PdPtNi2Si4 in P1, P1 order with 33% unlike pairs by r2SCAN → volume per atom 13.5 Å³ per atom
RePt3O6 in Cmmm, No. 65 by PBEsol+U → computed bandgap energy 0.00 eV